| Crystal | Functional | Remark | Result |
|---|---|---|---|
| monolayer GaTe on VSe2 | r²SCAN+rVV10 with HSE06 band edges | this method failed a lab check: a barrier's change between two contacts, against spectra | ΦBn 1.42 eV; ΦBp 0.705 eV |
| Nb₆C₅ (111̄) (C2/m) on LiAlGe (110) (F4̄3m) | r²SCAN+rVV10 with HSE06 band edges | this method failed a lab check: a barrier's change between two metals on one substrate | ΦBn 0.312 eV; ΦBp 0.0131 eV |
| Fm-3m Au(100) on C2/c Li3TaO4(010) | r²SCAN+rVV10 with HSE06 band edges | this method failed a lab check: a barrier's change between two metals on one substrate | ΦBn 2.68 eV; ΦBp 3.48 eV |
| interface between RuO₂ and AlGaAs₂ (001) | r²SCAN with HSE06 band edges | this method failed a lab check: a barrier's change between two contacts on one III–V crystal; this method failed a lab check: a barrier's change between two nitrides or other such compounds on Si or Ge | ΦBn 0.995 eV; ΦBp 0.744 eV |
| Re (101̄0) (P6₃/mmc) on BaTiO₃ (100) (Amm2) | r²SCAN+rVV10 with HSE06 band edges | this method failed a lab check: a barrier's change between two metals on one substrate | ΦBn 0.446 eV; ΦBp 3.07 eV |
| Pt (110) (Fm3̄m) on Bi₂MgO₆ (110) (P4₂/mnm) | r²SCAN+rVV10 with HSE06 band edges | this method failed a lab check: a barrier's change between two metals on one substrate | ΦBn -0.899 eV; ΦBp 1.97 eV |
| Rh (111)/LaInO₃ (100) interface | r²SCAN+rVV10 with HSE06 band edges | - | ΦBn 1.85 eV |
| NdCd (100) (Pm3̄m) on ZnO (112̄0) (P6₃mc) | r²SCAN+rVV10 with HSE06 band edges | this method failed a lab check: a barrier's change between two metals on one substrate; 4f levels left out | ΦBn 0.0489 eV; ΦBp 2.47 eV |
| Cu (111) (Fm3̄m) on Cu₂MgSiSe₄ (010) (Pmn2₁) | r²SCAN+rVV10 with HSE06 band edges | this method failed a lab check: a barrier's change between two metals on one substrate | ΦBn 0.837 eV; ΦBp 1.28 eV |
| PdCoO₂ (0001) (R3̄m) on ScTaO₄ (110) (P2/c) | r²SCAN+rVV10 with HSE06 band edges | this method failed a lab check: a barrier's change between two metals on one substrate | ΦBn 2.04 eV; ΦBp 3.75 eV |
| I4/mcm W5Si3(110) on Fddd Sc2Te3(001) | r²SCAN+rVV10 with HSE06 band edges | this method failed a lab check: a barrier's change between two metals on one substrate | ΦBn 0.120 eV; ΦBp 0.209 eV |
| Cmcm BaPd(010) on P63/mmc WS2(0001) | r²SCAN+rVV10 with HSE06 band edges | this method failed a lab check: a barrier's change between two metals on one substrate | ΦBn 0.396 eV; ΦBp 1.11 eV |